Q: What does r²SCAN give for a Zn atom (bonded to 4 O; 3.07 Å from the defect) at an O vacancy holding two H (charge 0; as two H on metals; the missing O was bonded to 1 In, 1 Ga and 1 Zn; nearest metals Ga at 2.0 Å, Zn at 2.2 Å, In at 2.2 Å, Ga at 3.0 Å and Zn at 3.7 Å) in low-density amorphous InGaZnO4 (4.75 g/cm³) (remark: not checked against measurements; a learned potential made the glass; with the core hole its sign may differ)?
A: The initial-state contribution to the Zn 1s binding energy shift from the average over Zn atoms in the defect-free film is 0.06 eV and the ΔEB(Zn 1s, initial state) with respect to the same site in the defect-free cell is 0.00 eV.